{"formula": "Ba2Pd6GeB", "sg": "R-3m", "xc": "DFT-r2SCAN", "average interband dielectric loss factor ε″ over the 800–2500 nm band": 30}
{"formula": "Pd8GaAs2", "sg": "Immm", "xc": "DFT-r2SCAN", "minimum Pd–As interatomic distance [Å]": 2.53, "minimum Pd–Ga interatomic distance [Å]": 2.53}
{"formula": "RbMgP", "sg": "P4/nmm", "xc": "r²SCAN+rVV10", "m_e* [m0]": 0.33}
{"formula": "Ti2V2Mo3", "sg": "R-3m", "xc": "DFT-r2SCAN", "bulk modulus K [GPa]": 177}